{"formula": "NbTaInC", "sg": "P3̄m1", "xc": "mBEEF", "atomic volume [Å3/atom]": 15.4}
{"formula": "LaAlP₂O₆", "sg": "R3̄m", "xc": "DFT (PBEsol)", "atomic volume [Å3/atom]": 11.4}
{"formula": "PbGeP₂", "sg": "I4̄2d", "xc": "MS-B86bl", "atomic volume [Å3/atom]": 24.1}
{"formula": "Ti₅CrMn₆", "sg": "Immm", "xc": "CHGNet 0.3.0 (machine-learned potential)", "atomic volume [Å3/atom]": 12.9}
{"formula": "Hf3Ir", "sg": "Pm-3n", "xc": "MACE-MPA-0 (machine-learned potential)", "atomic volume [Å3/atom]": 19.5}
{"formula": "KS", "sg": "P6̄2m", "xc": "DFT (r2SCAN)", "atomic volume [Å3/atom]": 30.5}
{"formula": "WOI₃", "sg": "C2/m", "xc": "r²SCAN+rVV10", "atomic volume [Å3/atom]": 29.8}
{"formula": "Mg4La2AuAg", "sg": "Pm", "xc": "PET-OMat-S (machine-learned potential)", "atomic volume [Å3/atom]": 25.1}